crystal & system & functional & remark & result \\
\hline
clean Si(001)-2×1 & band of the Si-Si stretch of Si bonded to three Cl and Si (mixed with the symmetric Si-Cl stretch of Cl bonded to Si; one mode per cell) at the reacting site after the step SiHCl3(g) → SiCl3* + H* (at the two atoms of one dimer (bare Si and bare Si)), 2.4 nm² cell & r²SCAN+rVV10 & the product may have lower forms & harmonic wavenumber 543 1/cm; ω_harm (D in place of H) 546 1/cm \\
SiO₂(101) (α-cristobalite, 4.9 single silanols/nm²) & band of the antisymmetric Hf-O stretch of OH bonded to Hf (one mode per cell) at the reacting site before the step Hf-O-H* + SiH3(NiPr2) → Hf-O-SiH3* + HNiPr2 (earlier: HfCl4 binds at O-H and loses Cl as HCl, then H2O replaces the grafted group's Cl with OH, releasing HCl (three times)), cell area 1.6 nm² & rev-vdW-DF2 & such values missed their lab check in r2SCAN+rVV10; less sure, as it couples to atoms that were held & harmonic wavenumber 534 1/cm \\